{"compound": "Na5Cl4Br", "space_group": "C2/m", "method": "HISS", "computed smallest direct gap [eV]": 6.392}
{"compound": "SrAlSiH", "space_group": "P3m1", "system": "(11-20) surface, 8.4 Å film", "method": "r2SCAN+D3(BJ)", "E_surf [J/m2]": 1.15}
{"compound": "V7Co", "space_group": "I4/mmm", "system": "(100) surface, 10.3 Å film", "method": "DFT (r2SCAN)", "E_vac − EF [eV]": 4.78}
{"compound": "FeNi2", "space_group": "P-3m1", "system": "neutral Fe vacancy, supercell of 27 atoms", "method": "DFT (PBEsol)", "electronic density of states near the Fermi level (within about 0.4 eV) [states/eV per atom]": 1.153, "spin polarisation near the Fermi level [%]": -42.05, "net spin magnetization integrated over the cell [μ_B]": 31.89, "largest local magnetic moment (spin contribution) [μ_B]": 2.599}
{"compound": "MnCuGa", "space_group": "P-6m2", "method": "DFT (r2SCAN)", "magnetic moment per atom [μB per atom]": 1.17}
{"compound": "Ag5Al", "space_group": "Cmmm", "method": "SOGGA", "mean atomic volume [Å³ per atom]": 16.1}
{"compound": "Al4Te4BrClI2", "space_group": "P1", "method": "r2SCAN+D3(BJ)", "me* [mₑ]": 0.36}
{"compound": "Hf3Ta2Ge3", "space_group": "P63/mcm", "method": "r2SCAN+D3(BJ)-ATM", "electronic density of states near the Fermi level (within about 0.4 eV) [states/eV per atom]": 0.505}
{"compound": "Sc4PtNi2Au", "space_group": "R-3m", "system": "(11-20) facet, t_film = 11.4 Å", "method": "DFT (r2SCAN)", "electronic density of states near the Fermi level (within about 0.2 eV) [states/eV per atom]": 0.685}
{"compound": "Au2AgZn", "space_group": "R-3m", "system": "(11-20) facet, t_film = 4.3 Å", "method": "DFT (r2SCAN)", "remark": "doubtful", "electronic density of states near the Fermi level (within about 0.2 eV) [states/eV per atom]": 0.479}
{"compound": "BaIn2O4", "space_group": "P21/m", "system": "Pb dopant on an In site (site 1 of 2), substitution level 1/8", "method": "hybrid DFT (HSE06)", "remark": "doubtful: it includes the strain energy of another functional's geometry", "substitution energy E_sub [eV]": 2.78}
{"compound": "Ta6Nb", "space_group": "C2/m", "system": "(100) facet, t_film = 15.4 Å", "method": "SevenNet-l3i5 (machine-learned potential)", "E_surf [J/m2]": 2.28}
{"compound": "Co4Pd3Pt", "space_group": "Cm", "method": "DFT (PBEsol)", "mean atomic volume [Å³ per atom]": 12.8}
{"compound": "LaY2ScP4", "space_group": "P2/m", "system": "neutral Sc vacancy, 32-atom cell, from the pure elements", "method": "AM05", "remark": "doubtful: it includes the strain energy of another functional's geometry", "E_form [eV]": 6.46}
{"compound": "scheelite-type lutetium orthovanadate", "space_group": "I41/a", "system": "Se dopant on an O site, Se doping level: 12.5%", "observed": "undoped LuVO4 (I41/amd): band gap 3.8 eV (single crystal)", "method": "r2SCAN-L", "computed maximum bandgap in the neighbourhood of the Fermi energy [eV]": 1.477, "computed occupied-unoccupied gap [eV]": 1.477}
{"compound": "AgAu3Sn2S4Te2", "space_group": "P1", "method": "PET-OMAD-S+D3(BJ) (machine-learned potential)", "highest Γ-point phonon frequency of the simulation cell [cm^-1]": 359.4}
{"compound": "KNi2TeSe", "space_group": "Cmcm", "method": "PBEsol+DMFT", "computed bandgap [eV]": 0.00}
{"compound": "SnCd2HgS4", "space_group": "I-4", "method": "PET-OMAD-S (machine-learned potential)", "mean atomic volume [Å³ per atom]": 26.8}
{"compound": "ordered Rb2KAs0.5P0.5", "space_group": "C2/m", "method": "WC", "remark": "doubtful: it includes the strain energy of another functional's geometry", "enthalpy of formation [eV/atom]": -0.36}
{"compound": "ScBi3S6", "space_group": "P21/m", "system": "(010) facet, t_film = 7.7 Å", "method": "DFT (r2SCAN)", "conduction band minimum below the vacuum level [eV]": 4.15}
{"compound": "V8Ga2PbSi", "space_group": "I4/mmm", "method": "DFT (PBEsol)", "computed bandgap [eV]": 0.00}
{"compound": "Nb5Se4", "space_group": "I4/m", "system": "Au dopant on a Nb site (12-fold site), substitution level 1/15", "method": "DFT (r2SCAN)", "lattice parameter a [angstrom]": 10.03, "lattice constant c [angstrom]": 3.379, "mean distance between the dopant and its 12 nearest neighbours [angstrom]": 2.938, "atomic volume change ΔΩ/Ω0 [%]": -0.397}
{"compound": "Ba2Ag6In", "space_group": "P-3m1", "system": "(10-11) surface, 8.2 Å film", "method": "mBEEF", "electronic density of states near the Fermi level (within about 0.2 eV) [states/eV per atom]": 0.547}
{"compound": "In2AlN3", "space_group": "P3m1", "system": "neutral In vacancy (site 3 of 4), 36-atom cell", "method": "DFT (r2SCAN)", "average outward relaxation of the first-neighbor shell around the defect [angstrom]": 0.092, "maximum atomic displacement in the host lattice [angstrom]": 0.166}
{"compound": "La2W3O12 (lanthanum(III) tungstate)", "space_group": "C2/c", "system": "Pb dopant on a W site (4-fold site), substitution level 1/6", "method": "hybrid DFT (HSE06)", "computed maximum bandgap in the neighbourhood of the Fermi energy [eV]": 2.823, "computed occupied-unoccupied gap [eV]": 2.823, "net spin magnetization integrated over the cell [μ_B]": 2, "largest local magnetic moment (spin contribution) [μ_B]": 0.569}
{"compound": "Ba2Y2O5", "space_group": "C2/m", "system": "(010) facet, t_film = 4.3 Å", "method": "DFT (LDA)", "ionization energy [eV]": 3.47}
{"compound": "ScPbIO6", "space_group": "P312", "system": "(11-20) facet, t_film = 10.7 Å", "method": "hybrid DFT (HSE06)", "ionization energy [eV]": 7.95}
{"compound": "Ta3VCr7Al", "space_group": "P3m1", "system": "neutral Cr vacancy (site 1 of 3), supercell of 36 atoms", "method": "GAM", "electronic density of states near the Fermi level (within about 0.4 eV) [states/eV per atom]": 0.874}
{"compound": "VRuCoNi", "space_group": "Pmmm", "method": "DFT (PBEsol)", "electronic density of states near the Fermi level (within about 0.4 eV) [states/eV per atom]": 0.950, "spin polarisation near the Fermi level [%]": -2.01, "GH [GPa]": 138.3, "E_Hill [GPa]": 353.3, "largest local magnetic moment (spin contribution) [μ_B]": 0.576, "Poisson's ratio νH in the Hill approximation": 0.278}
{"compound": "CaV2Ga4", "space_group": "I4/mmm", "system": "(101) facet, t_film = 12.1 Å", "method": "rMS-RPBEl", "electronic density of states near the Fermi level (within about 0.2 eV) [states/eV per atom]": 0.652}
{"compound": "Pr2CuO4 (praseodymium cuprate)", "space_group": "I4/mmm", "system": "(100) facet, t_film = 9.8 Å", "method": "MACE-MPA-0 (machine-learned potential)", "E_surf [J/m2]": 1.03}
{"compound": "ordered ZrS1.5Te0.5", "space_group": "C2/m", "system": "As dopant on a S site (site 2 of 3), substitution level 1/18", "method": "r2SCAN+D3(BJ)", "lattice parameter a [angstrom]": 14.18, "b [angstrom]": 3.710, "lattice constant c [angstrom]": 13.02, "mean distance between the dopant and its 3 nearest neighbours [angstrom]": 2.625, "atomic volume change ΔΩ/Ω0 [%]": -0.230}